Computed values

| formula | symmetry | method | result |
|---|---|---|---|
| Sc4NiPt3 | Pmmm | r2SCAN | Im ε_inter at ħω = 3 eV 5.5; Im ε_inter at ħω = 5 eV 17 |
| N1 P2 Sc6 | P21/c | r2SCAN | Im ε_inter at ħω = 0.5 eV 50; Im ε_inter at ħω = 0.75 eV 29; Im ε_inter at ħω = 1 eV 24; Im ε_inter at ħω = 1.25 eV 20; Im ε_inter at ħω = 1.5 eV 17; Im ε_inter at ħω = 2 eV 9.8 |
| Al8 Au5 Si2 Y2 | Cmmm | r2SCAN | Im ε_inter at ħω = 0.5 eV 82; Im ε_inter at ħω = 0.75 eV 57; Im ε_inter at ħω = 1 eV 37; Im ε_inter at ħω = 1.25 eV 23; Im ε_inter at ħω = 1.5 eV 15; Im ε_inter at ħω = 2 eV 8.9 |
| Al1 V6 W5 | Immm | r2SCAN | Im ε_inter at ħω = 3 eV 23; Im ε_inter at ħω = 5 eV 18 |
| Y6CuS4 | Cmcm | r2SCAN | Im ε_inter at ħω = 3 eV 4.9; Im ε_inter at ħω = 5 eV 4.5 |
| LiNb4O6 | Pmmm | r2SCAN | Im ε_inter at ħω = 3 eV 10; Im ε_inter at ħω = 5 eV 7.3 |
| BaMg2Ag4Al | R-3m | r2SCAN | Im ε_inter at ħω = 3 eV 5.8; Im ε_inter at ħω = 5 eV 2.5 |
| Mo1 Nb1 Ti1 V1 | F-43m | r2SCAN | Im ε_inter at ħω = 0.5 eV 85; Im ε_inter at ħω = 0.75 eV 54; Im ε_inter at ħω = 1 eV 51; Im ε_inter at ħω = 1.25 eV 46; Im ε_inter at ħω = 1.5 eV 29; Im ε_inter at ħω = 2 eV 21 |
| SrAu2ZnIn | I-4m2 | r2SCAN | Im ε_inter at ħω = 3 eV 4.9; Im ε_inter at ħω = 5 eV 5.3 |
| B6 Ta2 Y1 | P6/mmm | r2SCAN | Im ε_inter at ħω = 3 eV 13; Im ε_inter at ħω = 5 eV 7.8 |
| CaAg4Al8Si | P4mm | r2SCAN | Im ε_inter at ħω = 3 eV 21; Im ε_inter at ħω = 5 eV 4.6 |
| Ga2 Ru1 Sc6 | P-62m | r2SCAN | Im ε_inter at ħω = 3 eV 13; Im ε_inter at ħω = 5 eV 7.8 |
| In1 Pd1 Ti1 Zn1 | F-43m | r2SCAN | Im ε_inter at ħω = 3 eV 23; Im ε_inter at ħω = 5 eV 11 |
| Ir2 Mg3 Sr2 | C2/m | r2SCAN | Im ε_inter at ħω = 3 eV 8.2; Im ε_inter at ħω = 5 eV 3.7 |
| Au2 Ga2 Sn1 | P63/mmc | r2SCAN | Im ε_inter at ħω = 3 eV 10; Im ε_inter at ħω = 5 eV 4.4 |
| Zr2ZnGa | P4/mmm | r2SCAN | Im ε_inter at ħω = 0.5 eV 56; Im ε_inter at ħω = 0.75 eV 42; Im ε_inter at ħω = 1 eV 33; Im ε_inter at ħω = 1.25 eV 22; Im ε_inter at ħω = 1.5 eV 21; Im ε_inter at ħω = 2 eV 17 |
| Cu2 Mg7 Ni2 | C2/m | r2SCAN | Im ε_inter at ħω = 0.5 eV 116; Im ε_inter at ħω = 0.75 eV 47; Im ε_inter at ħω = 1 eV 34; Im ε_inter at ħω = 1.25 eV 31; Im ε_inter at ħω = 1.5 eV 28; Im ε_inter at ħω = 2 eV 21 |
| Cr1 Ir2 Rh5 | I4/mmm | r2SCAN | Im ε_inter at ħω = 3 eV 20; Im ε_inter at ħω = 5 eV 5.0 |
| SrAg6Ga4 | P-6m2 | r2SCAN | Im ε_inter at ħω = 3 eV 7.1; Im ε_inter at ħω = 5 eV 5.1 |
| Rh1 Ta1 Zn1 | P63/mmc | r2SCAN | Im ε_inter at ħω = 0.5 eV 31; Im ε_inter at ħω = 0.75 eV 31; Im ε_inter at ħω = 1 eV 28; Im ε_inter at ħω = 1.25 eV 31; Im ε_inter at ħω = 1.5 eV 32; Im ε_inter at ħω = 2 eV 22 |
| Ag5 Y2 | Ibam | r2SCAN | Im ε_inter at ħω = 3 eV 7.1; Im ε_inter at ħω = 5 eV 6.4 |
| FrAu | Cmcm | r2SCAN | Im ε_inter at ħω = 3 eV 4.9; Im ε_inter at ħω = 5 eV 4.0 |
| Cu1 S4 Sb2 | Fd-3m | r2SCAN | Im ε_inter at ħω = 3 eV 17; Im ε_inter at ħω = 5 eV 9.0 |
| Ga7 La3 Pd4 | C2/m | r2SCAN | Im ε_inter at ħω = 3 eV 10; Im ε_inter at ħω = 5 eV 7.6 |
| As1 C2 Ga1 V4 | P-6m2 | r2SCAN | Im ε_inter at ħω = 0.5 eV 59; Im ε_inter at ħω = 0.75 eV 47; Im ε_inter at ħω = 1 eV 32; Im ε_inter at ħω = 1.25 eV 31; Im ε_inter at ħω = 1.5 eV 33; Im ε_inter at ħω = 2 eV 20 |
| Ca2 Ni3 Pd1 Sn4 | P-4m2 | r2SCAN | Im ε_inter at ħω = 0.5 eV 94; Im ε_inter at ħω = 0.75 eV 50; Im ε_inter at ħω = 1 eV 28; Im ε_inter at ħω = 1.25 eV 19; Im ε_inter at ħω = 1.5 eV 19; Im ε_inter at ħω = 2 eV 9.8 |
| Sr3Pd4Bi2 | C2/m | r2SCAN+rVV10 | Im ε_inter at ħω = 0.5 eV 12; Im ε_inter at ħω = 0.75 eV 18; Im ε_inter at ħω = 1 eV 22; Im ε_inter at ħω = 1.25 eV 19; Im ε_inter at ħω = 1.5 eV 21; Im ε_inter at ħω = 2 eV 16 |
| Ba2Pt6AlSi | R-3m | r2SCAN | Im ε_inter at ħω = 3 eV 12; Im ε_inter at ħω = 5 eV 5.4 |
| Al1 Co1 Ta1 | P-62m | r2SCAN | Im ε_inter at ħω = 3 eV 24; Im ε_inter at ħω = 5 eV 9.4 |
| Ag2 Mg1 Ti1 | Fm-3m | r2SCAN | Im ε_inter at ħω = 0.5 eV 49; Im ε_inter at ħω = 0.75 eV 43; Im ε_inter at ħω = 1 eV 33; Im ε_inter at ħω = 1.25 eV 22; Im ε_inter at ħω = 1.5 eV 22; Im ε_inter at ħω = 2 eV 18 |
| Ba2InTiO6 | Fm-3m | r2SCAN | Im ε_inter at ħω = 0.5 eV 5.2; Im ε_inter at ħω = 0.75 eV 1.8; Im ε_inter at ħω = 1 eV 1.3; Im ε_inter at ħω = 1.25 eV 0.51; Im ε_inter at ħω = 1.5 eV 0.59; Im ε_inter at ħω = 2 eV 0.27 |
| Al2 Rh1 Sc6 | P-62m | r2SCAN | Im ε_inter at ħω = 3 eV 11; Im ε_inter at ħω = 5 eV 6.5 |